At the hybrid DFT (HSE06) level, a Zn atom occupying an Al lattice site paired with an Al-site vacancy in wurtzite aluminium nitride [No. 186] (charge -1, spin 3/2, about Cs symmetry, nucleus: Al with 4 N at 1.83 to 1.90 Å, 3.86 Å from the atom with the most spin, mean of 2 alike) (remark: the isotropic part lacks core polarization) shows an isotropic hyperfine parameter a for ²⁷Al of -7.74 MHz and a ²⁷Al dipolar hyperfine coupling b (A∥ = a_iso + 2b) of 0.43 MHz.

At the DD-PBE0 on HSE06 geometries level, a Re atom occupying an Al lattice site in sapphire (aluminum(III) oxide) (charge +1, spin 3/2, about C3 symmetry, nucleus: Al with 6 O at 1.82 to 2.01 Å, 2.87 Å from the atom with the most spin, mean of 3 alike) (remark: the isotropic part lacks core polarization) shows an isotropic hyperfine parameter a for ²⁷Al of 4.96 MHz and a ²⁷Al dipolar hyperfine coupling b (A∥ = a_iso + 2b) of 0.78 MHz.